DFT results

crystal & space group & case & theory & result \\
\hline
PdNa$_{2}$O$_{2}$ & Immm & point defect C$_\text{O}$ & r²SCAN with HSE06 band edges & no. of unpaired electrons for defect charge +1 1; no. of unpaired electrons for defect charge 0 0.00; no. of unpaired electrons for defect charge -1 1 \\
L12 Ga$_{3}$Sc & Pm$\bar{3}$m & (110) surface plane, ScGa-terminated, with 2 Ga beneath and, on the other side, terminated by 2 Ga, with ScGa beneath & r2SCAN meta-GGA & average surface energy of the two slab faces 1.14 J/m²; mean tensile surface stress τ (in-plane average) 1.7 N/m \\